Calculated properties

monoclinic gallium oxide, (Ca<sub>Ga</sub>–Li<sub>i</sub>) defect complex, charge 0, on the Ga site with 6 O at 1.94 to 2.07 Å, atom: Li with 3 O at 1.74 to 1.80 Å and 3 Ga at 2.36 to 2.51 Å, part of the defect / HSE06 ΔSCF on r2SCAN geometries (remark: such values missed their lab check, which had only other elements) / Li 1s XPS chemical shift vs. Li on the Ga site (q = -2): 1.53 eV
diamond-cubic germanium, (Ga<sub>Ge</sub>–Li<sub>i</sub>) defect complex, at the measured lattice, charge 0, atom: Li with 1 Ga at 2.49 Å and 9 Ge at 2.56 to 2.89 Å, part of the defect / r2SCAN ΔSCF (remark: such values missed their lab check, which had only other elements; one k-point can split like atoms by about 0.3 eV) / Li 1s core-level shift with respect to the lithium interstitial in the +1 charge state: -0.38 eV / Li 1s BE shift due to initial-state effects, relative to the Li_i defect at q = +1: -0.38 eV / final-state contribution to the Li 1s core-level shift relative to interstitial Li in charge state +1: 0.00 eV
monoclinic HfO2 (P21/c), C on O's site next to interstitial Li, charge +1, on the O site with 4 Hf at 2.14 to 2.25 Å, atom: Li with 5 O at 1.86 to 2.40 Å, 1 C at 2.26 Å and 5 Hf at 2.59 to 2.81 Å, part of the defect / PBEsol ΔSCF on r2SCAN geometries (remark: such values missed their lab check, which had only other elements) / Li 1s XPS chemical shift vs. Li on the Hf site (q = -3): 0.86 eV